DFT results

crystal  symmetry  case  theory  remark  result  expt.
the reaction (Cp)* → CHCHCHCHCH* on Rh(111) precovered with 4.0 CO per nm²  -  1.01 nm² cell  harmonic transition-state theory on optB88-vdW//rev-vdW-DF2  the same calculation in rev-vdW-DF2 missed its lab check on clean surfaces' barriers  log10 of the forward rate constant in s⁻¹ (200 °C) 0.8; log10 of the forward rate constant in s⁻¹ (300 °C) 3.0; log10 of the forward rate constant in s⁻¹ (400 °C) 4.5; log10 of the backward rate constant in s⁻¹ (300 °C) 7.5  -
non-crystalline Ga-Zn oxide of metal composition Ga:Zn = 1:2  -  Zn atom (neighbours O at 2.00, 2.03 and 2.03 Å; H at 1.60 Å; nearest metal Zn at 2.79 Å; 1.6 Å from the defect) at interstitial H (charge -1; as H on metal; nearest metals Zn at 1.6 Å, Zn at 1.8 Å, Zn at 2.8 Å, Zn at 3.2 Å and Ga at 3.3 Å)  HSE06 ΔSCF on r2SCAN geometries  not checked against measurements; a learned potential made the glass; usually not the lowest form at this charge; includes a lasting rearrangement of the glass; without the cell's charged background, about 0.2 eV higher per unit of positive charge  core-level Zn 2p binding-energy shift (relative to its element's mean in the defect-free film) 0.48 eV  -
dissociative ionization of gaseous CdI by electron impact to give Cd + I⁺ + 2 e⁻  -  -  r2SCAN-D4//ωB97X-D3(BJ)  not checked against measurements  thermochemical threshold energy at 0 K 11.58 eV  -
clean Ru(0001)  -  reaction Ru(EtCp)2 → C14H17Ru* + H* (by C-H scission; Ru(EtCp)2 = bis(ethylcyclopentadienyl)ruthenium) at a full inhibitor layer of hexanethiol (bound by HexSH → C6H13S* + ½ H2; 5.7 per nm²), 1.57 nm² surface unit cell, gas-phase pressure of 10 Pa  transition-state theory on rev-vdW-DF2//r2SCAN+rVV10  not checked against measurements; a structure isn't fully relaxed; from a constrained structure, not a true saddle; the final products' energy is unknown; the inhibitors move aside, over an unknown barrier; with estimated vibrations  log10 of the net rate per site in s⁻¹, ignoring competing reactions (150 °C) -75.4; log10 of the net rate per site in s⁻¹, ignoring competing reactions (250 °C) -61.3; log10 of the net rate per site in s⁻¹, ignoring competing reactions (350 °C) -51.7  -
bare NiSi(010), in the setting Pnma, whose b is the shortest axis  -  reaction Ru(tmm)(CO)3 → Ru(tmm)(CO)2* + CO* (Ru(tmm)(CO)3 = tricarbonyl(trimethylenemethane)ruthenium) at a full inhibitor layer of aniline (bound by aniline → C6H6N* + H*; 2.7 per nm²), 1.13 nm² cell, gas at 10 Pa  transition-state theory on rev-vdW-DF2//r2SCAN+rVV10  not checked against measurements; from a constrained structure, not a true saddle; the product can fall back, so it assumes a further step that takes 1 s; the slab has a lower form; with estimated vibrations  log10 of the net rate per site in s⁻¹, ignoring competing reactions (150 °C) -21.0; log10 of the net rate per site in s⁻¹, ignoring competing reactions (250 °C) -20.0; log10 of the net rate per site in s⁻¹, ignoring competing reactions (350 °C) -19.3  -
Mo(855) surface  Im-3m, No. 229  miscut from (211), without reconstruction  r2SCAN+rVV10 on rescaled PBEsol geometries  not checked against measurements  work function 4.1 eV  Mo (Im-3m): work function 4.55 eV (zero-temperature intercept of linear fit in T)
amorphous Ga-Zn oxide (Ga:Zn = 2:1)  -  O atom (neighbours Ga at 1.81 Å (which has 4 O), Zn at 1.88 Å (4 O), Ga at 1.88 Å (3 O); 2.51 Å from the defect) at an O vacancy holding one H (charge 0; as H on metal; the missing O was bonded to 2 Ga and 2 Zn; nearest metals Ga at 1.9 Å, Zn at 2.1 Å, Ga at 2.1 Å, Zn at 3.2 Å and Ga at 3.2 Å)  DFT-r2SCAN  a learned potential made the glass; this form is never the stable one in HSE06  net s spin on the atom (in its PAW sphere) 0.002 electrons; net p spin on the atom (in its PAW sphere) 0.033 electrons  -
HF-mediated Si–O bond scission in the SiO₂ model cluster Si(OSiH₃)₂(OCH₃)-OSiH₃ in water  -  plus 3 explicit H2O, etchant conc. 1 M, proceeding associatively  ωB97M-V/SMD//B3LYP-D4  this method missed its lab check; in ωB97M-V/SMD it lies below a neighboring minimum, so is no barrier from that side  Gibbs energy of the second transition state relative to the separated reactants (H transfer, 25 °C) 46.5 kJ/mol; Gibbs energy of the third transition state relative to the separated reactants (Si-O breaks, 25 °C) 43.9 kJ/mol  -
A-type La₂O₃  -  H at an interstitial site (Hᵢ), charge 0, spin 1/2, about D3d symmetry, nucleus: O with 4 La at 2.35 to 2.44 Å and 1 H at 2.47 Å, 2.47 Å from the atom with the most spin, mean of 6 alike  DFT-HSE06  this charge is never the stable one  principal ¹⁷O hyperfine value (smallest in size) -2.18 MHz; principal ¹⁷O hyperfine value (middle in size) -2.26 MHz; principal ¹⁷O hyperfine value (largest in size) -30.9 MHz; core-polarization part of the isotropic ¹⁷O hyperfine coupling 8.16 MHz  -
4H-SiC  -  F–C complex (F(C)–C(Si)), 4H host, defect with charge -1 and Cs point-group symmetry  PBEsol at r2SCAN's lattice  -  mean distance from C to 3 C neighbours (for the defect's C) 1.584 Å; bond length F-Si (at the defect) 1.633 Å  -
gas-phase dissociation AlH(SMe) → Al(SMe) + H  -  -  ωB97M-V//ωB97X-D3(BJ)  not checked against measurements  bond dissociation energy at 0 K 1.65 eV  -
aqueous cleavage of the Si-O bond of Si(OH)3-OPO(OH)2 (a cluster model of phosphosilicate glass) by HF with H3O⁺  -  microsolvated by 3 additional H2O, c(preassociated etchant) = 1 mol/L, associative path  LC-ωPBE-D3(BJ)/SMD//B3LYP-D4  this method missed its lab check  Gibbs energy of the reactant complex relative to the separated reactants (25 °C) 4.0 kJ/mol; Gibbs energy of the first transition state relative to the separated reactants (Si-F forms and 2 H transfers, 25 °C) 34.6 kJ/mol; Gibbs energy of the first intermediate relative to the separated reactants (adduct, 25 °C) -15.4 kJ/mol; Gibbs energy of the second transition state relative to the separated reactants (H transfer, 25 °C) -3.3 kJ/mol; Gibbs energy of the second intermediate relative to the separated reactants (adduct, 25 °C) -9.3 kJ/mol; Gibbs energy of the third transition state relative to the separated reactants (Si-O breaks, 25 °C) 4.1 kJ/mol  -
gas-phase reaction SiH3(OiPr) → SiH2 + iPrOH  -  -  ωB97M(2)//PBE0-D3(BJ)  not checked against measurements  activation enthalpy at 298 K (one step) 317.4 kJ/mol  -
H_i defect in amorphous In-Zn oxide, cation ratio In:Zn = 1:1  -  S5 (162-atom structural model)  r2SCAN + transition-state theory  a learned potential made the glass; not checked against measurements  ratio of the proton's diffusivity to the deuteron's (at 100 °C) 2.0; ratio of the proton's diffusivity to the deuteron's (at 200 °C) 1.7; ratio of the proton's diffusivity to the deuteron's (at 300 °C) 1.5; ratio of the proton's diffusivity to the deuteron's (at 400 °C) 1.4  -
pre-reaction complex of the gas-phase reaction WCl₅ + C₆H₅OH → W(OC₆H₅)Cl₄ + HCl  -  doublet; second reactant: a molecular model of a phenolic hydroxyl; surface modeled: an oxidised carbon mask, or a resist  ωB97M-V//ωB97X-D3(BJ)  not checked against measurements; strong spin-orbit coupling is left out  enthalpy at 298 K relative to the separated reactants -60.6 kJ/mol  -
SiBr₂(CH₃)₂* dissociation to SiBr(CH₃)₂* + Br* at the (110) surface of tungsten  -  -  optB88-vdW//rev-vdW-DF2  not checked against measurements  reaction energy (each species adsorbed separately) 0.14 eV  -
methylated amorphous SiO2 (a model of SiOCH), with 2.8 Si-CH3 and 1.4 OH per nm²  -  reaction O-H* + RuCpEt(CO)2 → O-Ru(C5H5)(CO)2* + C2H6 (RuCpEt(CO)2 = dicarbonyl(cyclopentadienyl)(ethyl)ruthenium), 1.45 nm² cell, gas at 10 Pa  transition-state theory on rev-vdW-DF2//r2SCAN+rVV10  this method missed its lab check on sticking probabilities; a lower path may exist; one patch of a glass that a learned potential made; the slab may have a lower form; with estimated vibrations  log10 of the rate constant of the reaction from the adsorbed state in s⁻¹ (250 °C) -0.9  -
monoclinic ZrO₂  -  Ag at the Zr position (Ag(Zr)), minimum-energy configuration at every charge state  DFT-HSE06  the supercell may bias an open shell's anisotropy; not checked against measurements  transition level above the valence band top at a hydrostatic volume change of -1.5% (-1/-2) 2.145 eV; transition level above the valence band top at a hydrostatic volume change of +1.5% (-1/-2) 2.021 eV; transition level above the valence band top at -2% biaxial strain in the (001) plane (-1/-2) 2.268 eV; transition level above the valence band top at +2% biaxial strain in the (001) plane (-1/-2) 1.897 eV; transition level above the valence band top at -1% strain under uniaxial stress along [100] (-1/-2) 2.138 eV; transition level above the valence band top at +1% strain under uniaxial stress along [100] (-1/-2) 2.009 eV  -
β-Si3N4  P63/m  C on Si's site, charge -3, spin 1/2, about C1 symmetry, nucleus: Si with 4 N at 1.73 to 1.77 Å, 3.03 Å from the atom with the most spin  DFT-HSE06  this charge is never the stable one  net spin on the atom (in its Voronoi cell) 0.023 electrons; net s spin on the atom (in its PAW sphere) 0.002 electrons; net p spin on the atom (in its PAW sphere) 0.006 electrons; net d spin on the atom (in its PAW sphere) 0.006 electrons  -
isolated neutral Ga–Br atom pair  -  lowest state found, E(AB) − E(A) − E(B)  scalar-relativistic Hartree-Fock  not checked against measurements  interaction energy (0.25 Å apart) 10992.6 eV; interaction energy (0.3 Å apart) 7167.5 eV; interaction energy (0.35 Å apart) 4750.1 eV; interaction energy (0.4 Å apart) 3304.5 eV; interaction energy (0.45 Å apart) 2379.7 eV; interaction energy (0.5 Å apart) 1729.5 eV  -
adsorbed Ni(c-CCHCHCHCH)(CH₂CHCH₂) on Ni(111)  -  -  optB88-vdW//rev-vdW-DF2  the same calculation in rev-vdW-DF2 missed its lab check  formation energy (against Ni(s), CH4(g) and H2(g)) 7.56 eV  -
a-HfO₂ (6.7 OH/nm²)  -  reaction O-H* + Hf(NMe2)4 → O-Hf(NMe2)3* + HNMe2 (Hf(NMe2)4 = tetrakis(dimethylamido)hafnium) at a full inhibitor layer of hexanethiol (bound by HexSH + OH* → C6H13S* + H2O; 4.2 per nm²), less one molecule per cell,, A = 1.19 nm² per cell  HSE06-D3(BJ)//r2SCAN+rVV10  not checked against measurements; an unconfirmed saddle; one patch of a glass that a learned potential made  transition-state energy (relative to the separated reactants) 0.43 eV; activation barrier (from the adsorbed state) 1.24 eV; shift of the transition-state energy by the inhibitor (inhibited less uninhibited surface, each at its best site) 2.49 eV  -
TiSi₂  Fddd, No. 70  Pᵢ diffusion, PH₃ and H₂ both at 1 bar, dilute solution assumed and compound formation excluded, fastest-direction component, along [100] with a the short axis and c the long axis, host Si pushed off its site and replaced by P in the equilibrium geometry  PBEsol + harmonic transition-state theory on rescaled r2SCAN geometries and vibrations  not checked against measurements; a lower, broken-up form of the interstitial isn't counted; one saddle of the network is mostly a move of host atoms, with an assumed prefactor; an unconverged hop may be higher  log10 of the permeability in atoms/(m s) (100 °C) -8.2; log10 of the permeability in atoms/(m s) (400 °C) 5.4; log10 of the permeability in atoms/(m s) (800 °C) 11.8  -
magnesium-substituted zincblende Al₀.₇₅Sc₀.₂₅N with a cation-site dopant fraction of 18.8% balanced by vacancies at 6.25% of the nitrogen positions  -  zero pressure, one Al₂₇Sc₁₂Mg₉N₄₅ SQS  r2SCAN+rVV10  not checked against measurements  energy relative to the wurtzite phase 131.3 meV per formula unit  -